Q: What does LDA give for a V_Sb⁰ center (site 1 of 2) in GeBi2Sb2Te7 [P3m1] (36-atom simulation cell) (remark: doubtful)?
A: The net magnetic moment of the simulation cell (spin only) is 0.356 Bohr magnetons and the maximum site-projected spin moment is 0.069 Bohr magnetons.

Task: estimate the r²SCAN result for Ag (metallic silver) [R-3m].
Answer: average DOS within approximately ±0.2 eV of the Fermi level 0.271 states/eV per atom and average v_F 13.63 10⁵ m/s

Task: estimate the SevenNet-l3i5 (machine-learned potential) result for ZrNb [P21/m] (remark: doubtful: it relaxed to a cell whose proportions differ from the given one's by over 8%).
Answer: ΔE_f 0.10 eV atom⁻¹

Q: What does GGA-PBEsol give for the (110) facet of HfZrO4 (hafnium zirconate) [I41/a] (t_film = 7.1 Å)?
A: The E_vac − E_VBM is 5.85 eV.